Computed values

pristine Cu(100), C atom (bonded to H and 2 C, and to Cu of the surface; one of 5 alike) of intact adsorbed aniline, adsorption density 0.99 nm⁻²; PBEsol ΔSCF on r2SCAN+rVV10 geometries (remark: not checked against measurements); core-level C 1s binding-energy shift (relative to C bonded to H and 2 C in gaseous aniline, a mean over 5 such atoms, after adding the adsorbate-free surface's work function) -0.53 eV